Simulation summary

Ba2CuGeSi2 (Fmmm), neutral Ge-on-Si antisite, 24-atom cell, from the pure elements
functional: r²SCAN+SOC
remark: doubtful: it includes the strain energy of another functional's geometry
energy of formation: -0.2 eV

PtNb6Ge (Pm-3, #200), neutral missing Pt atom, 32-site supercell, all Δμ = 0 relative to the elemental phases
functional: DFT-PBEsol
energy of formation: 4.6 eV

Ta2O5 (Cmcm), neutral O vacancy (site 2 of 3), 42-atom cell, O-rich
functional: DFT-HSE06
remark: doubtful: it includes the strain energy of another functional's geometry
energy of formation: 5.9 eV

YNi2Ga (P63/mmc), neutral Ni-on-Y antisite, 32-atom cell, from the pure elements
functional: DFT-HSE06
remark: doubtful: it includes the strain energy of another functional's geometry
energy of formation: 3.7 eV

TiWRu3Co3 (P-4m2), neutral Co vacancy (next to 2 Co, 6 Ru, 2 Ti and 2 W), 32-atom cell, from the pure elements
functional: DFT-HSE06
remark: doubtful: it includes the strain energy of another functional's geometry
energy of formation: 1.7 eV

ZrTiSi (P31m), neutral Si-on-Ti antisite, 27-atom cell, from the pure elements
functional: DFT-r2SCAN
energy of formation: 0.9 eV

ordered Sn0.5Ge0.25Si0.25 (P63mc, #186), neutral missing Ge atom, 32-site supercell, all Δμ = 0 relative to the elemental phases
functional: PET-MAD-S 1.6 (machine-learned potential)
energy of formation: 0.4 eV

Ni3Pd4VGe4 (Amm2, #38), neutral missing Pd atom (next to 5 Ge, 3 Ni, 4 Pd and 1 V), 36-site supercell, all Δμ = 0 relative to the elemental phases
functional: DFT-PBEsol
energy of formation: 1.4 eV

RhRuZrHf (F-43m, #216), neutral missing Hf atom, 32-site supercell, all Δμ = 0 relative to the elemental phases
functional: PET-OMAD-S (machine-learned potential)
energy of formation: 2.4 eV

Cd4ZnTe5 (I-4), neutral Te vacancy (next to 4 Cd), 30-atom cell, from the pure elements
functional: DFT-PBEsol
energy of formation: 2.6 eV

Ga2Pd3Mn (P4/mmm, #123), neutral antisite Mn on the Ga sublattice, 24-site supercell, all Δμ = 0 relative to the elemental phases
functional: DFT-PBEsol
energy of formation: 0.8 eV

ordered Cs0.5Rb0.5NaSe (P4mm, #99), neutral Na interstitial, 24-site supercell, all Δμ = 0 relative to the elemental phases
functional: AM05
remark: doubtful: it includes the strain energy of another functional's geometry
energy of formation: 1.9 eV

ruthenium(III) iodide (P63/mcm, #193), neutral I interstitial, 24-atom supercell, I-rich conditions
functional: HSE06+D3(BJ)
remark: doubtful: it includes the strain energy of another functional's geometry
energy of formation: 0.1 eV

Ga2PdPtCa (I-4m2, #119), neutral missing Pd atom, 25-site supercell, all Δμ = 0 relative to the elemental phases
functional: DFT (LDA)
remark: doubtful: it includes the strain energy of another functional's geometry
energy of formation: 1.4 eV

SnAl2Sr3O9 (P-3m1, #164), neutral missing Sr atom (site 2 of 2), 45-site supercell, all Δμ = 0 relative to the elemental phases
functional: DFT-r2SCAN
energy of formation: 10.0 eV

Al2CuNiIr2Ti2 (P-4m2, #115), neutral antisite Ti on the Cu sublattice, 32-site supercell, all Δμ = 0 relative to the elemental phases
functional: DFT-r2SCAN
remark: doubtful
energy of formation: -0.3 eV